- Ti3Cu4 in I4/mmm, -0.5% uniaxial strain along [001]: MACE-MPA-0 (machine-learned potential) (remark: without LO-TO splitting) highest-frequency Γ mode without LO–TO splitting 286 cm-1
- InCu3O2 in R-3m, at 5 GPa: HSE12s+SOC calculated bandgap 0.00 eV
- La2PdCuZn4 in Amm2: r2SCAN total EPC strength λ 0.446, electron mean free path at 300 K 4.868 nm
- ZrTiTe4 in C2/m, at 3 GPa: LDA (remark: without LO-TO splitting) highest-frequency Γ mode without LO–TO splitting 270 cm-1
- Cd2Hg2Se2STe in Pm: PET-MAD-S 1.6 (machine-learned potential) volume per atom 29.8 A^3/atom
- orthorhombic osmium diboride in Pmmn: AM05 density of electronic states g(E) within roughly 0.2 eV on either side of the Fermi level 0.204 states/eV per atom
- C15 NbCr$_{2}$ in Fd$\bar{3}$m, uniaxially strained by +2.4% along [110], zero transverse strain: r2SCAN minimum optical phonon frequency ω$_{min}$ at the Γ point (imaginary modes negative) 185.4 cm-1
- Ba$_{2}$Sr$_{2}$P$_{2}$O in I4/mmm, biaxially strained by +2% in the (001) plane, cell otherwise fixed: SevenNet-0+D3(BJ) (machine-learned potential) minimum optical phonon frequency ω$_{min}$ at the Γ point (imaginary modes negative) 45.40 cm-1
- Au$_{3}$TaS$_{3}$Te in R3m: PBEsol formation energy from the elements -0.33 eV/atom
- Na$_{2}$LiRhCl$_{6}$ in R3: vdW-DF elastic stiffness constant C$_{33}$ 24.82 GPa, elastic stiffness constant C$_{44}$ 6.69 GPa, ν (Hill average) 0.274, polycrystalline longitudinal sound velocity 3.502 km/s, polycrystalline shear wave velocity 1.955 km/s, elastic Debye temperature θ$_{D}$ 221.3 K
- alpha-calcium difluoride, uniaxially strained by +1.5% along [110], zero transverse strain: HSE06 calculated bandgap 9.32 eV [experiment: unstrained CaF2 (Fm-3m): band gap 12.5 eV]
- Ge4S2Se5Te in P3m1: rVV10 (remark: without LO-TO splitting) highest-frequency Γ mode without LO–TO splitting 321 cm-1